Calculated properties

Formula & Symmetry & Theory & Result \\
\hline
BaSr$_{2}$LaPd & P4/mmm & r²SCAN & interband ε2 (0.5 eV) 49; interband ε2 (0.75 eV) 30; interband ε2 (1 eV) 24; interband ε2 (1.25 eV) 19; interband ε2 (1.5 eV) 15; interband ε2 (2 eV) 11 \\
ordered Ba$_{0.5}$Ca$_{0.5}$Ga & Cmcm & r²SCAN & interband ε2 (3 eV) 5.9; interband ε2 (5 eV) 5.6 \\
Sr2HfPt4Ga3 & P-4m2 & r²SCAN & interband ε2 (0.5 eV) 52; interband ε2 (0.75 eV) 44; interband ε2 (1 eV) 42; interband ε2 (1.25 eV) 26; interband ε2 (1.5 eV) 27; interband ε2 (2 eV) 12 \\
BaPt$_{6}$Ga$_{12}$ & R-3m & r²SCAN & interband ε2 (3 eV) 16; interband ε2 (5 eV) 7.9 \\
LaPtIn & P-62m & r²SCAN & interband ε2 (0.5 eV) 67; interband ε2 (0.75 eV) 29; interband ε2 (1 eV) 18; interband ε2 (1.25 eV) 20; interband ε2 (1.5 eV) 27; interband ε2 (2 eV) 18 \\
Ti$_{5}$Ru$_{4}$Zn & P4/mmm & r²SCAN & interband ε2 (0.5 eV) 64; interband ε2 (0.75 eV) 33; interband ε2 (1 eV) 23; interband ε2 (1.25 eV) 21; interband ε2 (1.5 eV) 25; interband ε2 (2 eV) 35 \\
Sr$_{2}$Mg$_{6}$RhIr & Fm-3m & r²SCAN & interband ε2 (3 eV) 12; interband ε2 (5 eV) 3.6 \\
Zr$_{3}$GeN$_{2}$ & P6$_{3}$/mmc & r²SCAN & interband ε2 (0.5 eV) 61; interband ε2 (0.75 eV) 48; interband ε2 (1 eV) 41; interband ε2 (1.25 eV) 41; interband ε2 (1.5 eV) 43; interband ε2 (2 eV) 22 \\
LaInGe & Cmcm & r²SCAN & interband ε2 (3 eV) 14; interband ε2 (5 eV) 7.7 \\
BaPt$_{2}$In & P6$_{3}$/mmc & r²SCAN & interband ε2 (0.5 eV) 67; interband ε2 (0.75 eV) 40; interband ε2 (1 eV) 19; interband ε2 (1.25 eV) 12; interband ε2 (1.5 eV) 10; interband ε2 (2 eV) 8.6 \\
Sr$_{3}$Al$_{2}$Ge$_{3}$ & Cmcm & r²SCAN & interband ε2 (0.5 eV) 18; interband ε2 (0.75 eV) 14; interband ε2 (1 eV) 14; interband ε2 (1.25 eV) 15; interband ε2 (1.5 eV) 16; interband ε2 (2 eV) 15 \\
La$_{2}$Ni$_{3}$Zn$_{5}$ & P-4m2 & r²SCAN & interband ε2 (3 eV) 10; interband ε2 (5 eV) 6.0 \\
Hf$_{4}$CoZn$_{3}$ & P4/mmm & r²SCAN & interband ε2 (3 eV) 16; interband ε2 (5 eV) 8.6 \\
La$_{4}$Ni$_{3}$Rh & Pmm2 & r²SCAN & interband ε2 (0.5 eV) 45; interband ε2 (0.75 eV) 29; interband ε2 (1 eV) 26; interband ε2 (1.25 eV) 26; interband ε2 (1.5 eV) 26; interband ε2 (2 eV) 24 \\
Ca$_{2}$MgIn$_{3}$ & Fmmm & r²SCAN & interband ε2 (0.5 eV) 102; interband ε2 (0.75 eV) 36; interband ε2 (1 eV) 16; interband ε2 (1.25 eV) 22; interband ε2 (1.5 eV) 27; interband ε2 (2 eV) 21 \\
La$_{8}$AgSn$_{2}$ & C2/m & r²SCAN & interband ε2 (0.5 eV) 84; interband ε2 (0.75 eV) 53; interband ε2 (1 eV) 39; interband ε2 (1.25 eV) 33; interband ε2 (1.5 eV) 27; interband ε2 (2 eV) 18 \\
Nb$_{2}$Rh$_{5}$Si & Pbam & r²SCAN & interband ε2 (3 eV) 34; interband ε2 (5 eV) 11 \\
Sc$_{4}$PS$_{3}$ & Pm-3m & r²SCAN & interband ε2 (0.5 eV) 13; interband ε2 (0.75 eV) 3.1; interband ε2 (1 eV) 2.0; interband ε2 (1.25 eV) 1.7; interband ε2 (1.5 eV) 1.7; interband ε2 (2 eV) 1.7 \\
ScPtAu2 & I-4m2 & r²SCAN & interband ε2 (3 eV) 19; interband ε2 (5 eV) 12 \\
LaSnGe$_{2}$ & P4/mmm & r²SCAN & interband ε2 (3 eV) 12; interband ε2 (5 eV) 6.1 \\
Mg2CuIn8 & P4/mmm & r²SCAN & interband ε2 (0.5 eV) 159; interband ε2 (0.75 eV) 99; interband ε2 (1 eV) 52; interband ε2 (1.25 eV) 41; interband ε2 (1.5 eV) 39; interband ε2 (2 eV) 18 \\
ScMg$_{5}$ & C2/m & r²SCAN & interband ε2 (3 eV) 7.8; interband ε2 (5 eV) 1.9 \\
MgIrPtAl & F-43m & r²SCAN & interband ε2 (0.5 eV) 55; interband ε2 (0.75 eV) 34; interband ε2 (1 eV) 29; interband ε2 (1.25 eV) 26; interband ε2 (1.5 eV) 23; interband ε2 (2 eV) 17 \\
Pd$_{5}$Au$_{6}$In & Cmmm & r²SCAN & interband ε2 (0.5 eV) 68; interband ε2 (0.75 eV) 33; interband ε2 (1 eV) 28; interband ε2 (1.25 eV) 25; interband ε2 (1.5 eV) 19; interband ε2 (2 eV) 14 \\